Simulation summary

[RPBE//r2SCAN+rVV10] α-cristobalite SiO2(101) with 4.9 single silanols per nm², etch step (*O)3HfF + HCl(g) → (*O)2HfClF···*OH (HCl adding across the Hf-O back bond; Hf in place of the reacting Si atom), 1.63 nm² cell (remark: not checked against measurements; a lower adsorbed state, with the proton already passed, may exist): adsorption energy before reaction (negative if bound) = 0.01 eV
[rev-vdW-DF2//r2SCAN+rVV10] Cl-terminated Si(001)-2×1 (except at the reaction site), reaction SiH2Br2(g) → SiH2Br* + Br* (dissociative adsorption) at the two atoms of one dimer (bare Si and bare Si), computational cell spanning 2.36 nm^2 (remark: not checked against measurements): adsorption energy before reaction (negative if bound) = -0.83 eV, reaction energy (from the separated reactants to the product) = -2.26 eV
[HSE06-D3(BJ)//r2SCAN+rVV10] (2×1) Ge(100) with one fluorine atom chemisorbed on each atom of the surface dimers, etch step (*Ge)2(*GeF)GeF + HF(g) → (*Ge)(*GeF)GeF2 + *GeH (HF breaking the Ge-Ge back bond), lateral cell size: 1.28 nm² (remark: not checked against measurements): adsorption energy before reaction (negative if bound) = -0.47 eV, reaction energy (from the separated reactants to the product) = 0.37 eV
[ωB97M-V//r2SCAN+rVV10] 4H-SiC(0001), with one H on each top Si atom, reaction Si-H* + MoO2Cl2 → Si-MoO2Cl* + HCl (ligand exchange on a hydrogen-ended surface), 0.98 nm² simulation cell (remark: not checked against measurements; on the hexagonally stacked one of this polytype's two terraces): adsorption energy before reaction (negative if bound) = -0.31 eV, reaction energy (from the separated reactants to the separated products, at the best site found) = 1.09 eV
[HSE06-D3(BJ)//r2SCAN+rVV10] bare amorphous InGaZnO4, etch step *GaCl2 + *O + HCl(g) → *GaCl2-Cl + *O-H (HCl splitting its H-Cl bond; once the site has reacted with 2 HCl), 1.16 nm² cell (remark: not checked against measurements; one patch of a glass that a learned potential made): adsorption energy before reaction (negative if bound) = -0.82 eV
[ωB97M-V//r2SCAN+rVV10] β-Si3N4(0001) with 6.0 NH2 and 6.0 NH per nm², reaction N-H* + Sn(NMe2)4 → N-Sn(NMe2)3* + HNMe2 (first ligand exchange), 1.50 nm² cell (remark: not checked against measurements): adsorption energy before reaction (negative if bound) = -0.94 eV, reaction energy (from the separated reactants to the separated products) = -0.70 eV, reaction energy (from the separated reactants to the separated products, at the best site found) = -0.75 eV, reaction energy (from the separated reactants to the adsorbed products, before desorption) = -0.37 eV
[rev-vdW-DF2//r2SCAN+rVV10] clean Si(001)-2×1, reaction Si2H6(g) → Si2H5* + H* (dissociative adsorption) at the two atoms of one dimer (bare Ge and bare Ge), 2.36 nm² cell (remark: not checked against measurements): adsorption energy before reaction (negative if bound) = -0.58 eV, reaction energy (from the separated reactants to the product) = -1.60 eV
[RPBE//r2SCAN+rVV10] SnF₄ (001) surface, ligand transfer F* + SiCl2(CH3)2 → Cl* + SiFCl(CH3)2, which hands Cl to a top Sn atom (originally bonded to 6 F), in-plane supercell area: 1.65 nm2 (remark: not checked against measurements): adsorption energy before reaction (negative if bound) = 0.27 eV, reaction energy (from the separated reactants to the separated products) = -0.62 eV, reaction energy (from the separated reactants to the adsorbed products, before desorption) = -0.37 eV, desorption energy of the gaseous product = -0.25 eV
[rev-vdW-DF2//r2SCAN+rVV10] fluorinated (010)-oriented beta-phase Ga₂O₃, fluorine areal density 11.6×10¹⁴ cm⁻², ligand transfer F* + HCOOH → HCOO* + HF, which hands HCOO to a top Ga atom (originally bonded to 3 F and 2 O), in-plane supercell area: 1.37 nm2 (remark: not checked against measurements; the surface is metastable, as it has a lower form): adsorption energy before reaction (negative if bound) = -1.42 eV, reaction energy (from the separated reactants to the adsorbed products, before desorption) = -1.33 eV, reaction energy (from the separated reactants to the separated products, in the surface's lowest form found) = -0.89 eV
[RPBE//r2SCAN+rVV10] Si(001)-(2×1):H surface, apart from the reacting sites, reaction Si2H6(g) → SiH3* + SiH3* (dissociative adsorption; SiH3 goes to the As atom and SiH3 to the Si atom) at the two atoms of one dimer (bare Si and bare As), 2.36 nm² simulation cell (remark: not checked against measurements): adsorption energy before reaction (negative if bound) = 0.29 eV, reaction energy (from the separated reactants to the product) = 0.17 eV
[ωB97M-V//r2SCAN+rVV10] ZrF₄(-111) in the β phase, ligand transfer F* + SiHCl(CH3)2 → Cl* + SiHF(CH3)2, which hands Cl to a top Zr atom (originally bonded to 6 F), in-plane supercell area: 1.80 nm2 (remark: not checked against measurements): adsorption energy before reaction (negative if bound) = -0.68 eV, reaction energy (from the separated reactants to the separated products) = -0.09 eV, reaction energy (from the separated reactants to the adsorbed products, before desorption) = -0.54 eV, desorption energy of the gaseous product = 0.46 eV
[rev-vdW-DF2//r2SCAN+rVV10] adsorbate-free α-Al₂O₃(0001), etch step CH3Cl(g) → CH3 (on 1 O) + Cl (on 1 Al) (CH3Cl breaking its C-Cl bond), in-plane supercell area: 1.37 nm2 (remark: not checked against measurements): adsorption energy before reaction (negative if bound) = -0.84 eV, reaction energy (from the separated reactants to the product) = -1.67 eV
[HSE06-D3(BJ)//r2SCAN+rVV10] clean TiO₂ anatase (101), reaction MoO2Cl2 → MoO2Cl* + Cl* (dissociative adsorption), 1.16 nm² simulation cell (remark: not checked against measurements): adsorption energy before reaction (negative if bound) = -1.72 eV, reaction energy (from the separated reactants to the product) = -1.96 eV
[r2SCAN+rVV10] amorphous HfO₂ surface with an F coverage of 6.7 nm⁻², ligand transfer F* + HI → I* + HF, which hands I to a top Hf atom (originally bonded to 5 F and 1 O), in-plane supercell area: 1.19 nm2 (remark: not checked against measurements; one patch of a glass that a learned potential made; the surface is metastable, as it has a lower form): adsorption energy before reaction (negative if bound) = -0.61 eV, reaction energy (from the separated reactants to the separated products) = 0.29 eV